First-principles data

TASK gives a V_O complex with 2 N replacing 2 neighboring O, near the a-SiO2/a-InGaZnO4 interface (at a depth of 0.3 Å in amorphous SiO2 from interface 1) (remark: one site in one model; a metastable level in HSE06; the same calculation in HSE06 missed its lab check) a transition level above valence band of amorphous InGaZnO4 (-1/-2) of 1.69 eV.